DFT results

* CuAu-I Ga₀.₅Al₀.₅As, Pt substitutional on Ga (PtGa), ordered phase of the alloy: r2SCAN meta-GGA (remark: this charge state isn't settled) shortest Pt–As bond length, q = +1 2.44 Å, off-centre displacement of the Pt atom at charge +1 0.03 Å, shortest Pt–As bond length, q = 0 2.44 Å, off-centre displacement of the Pt atom at charge 0 0.09 Å, shortest Pt–As bond length, q = -1 2.45 Å, off-centre displacement of the Pt atom at charge -1 0.08 Å
* zinc-blende GaAs (space group F-43m), Pt on Ga's site: r2SCAN meta-GGA shortest Pt–As bond length, q = 0 2.41 Å, off-centre displacement of the Pt atom at charge 0 0.13 Å, shortest Pt–As bond length, q = -2 2.40 Å, off-centre displacement of the Pt atom at charge -2 0.07 Å